DFT results

AlSiP (#31) by HSE06 (remark: or more) → HSE06-calculated hole mass mh along the highest-mass direction 50 m_0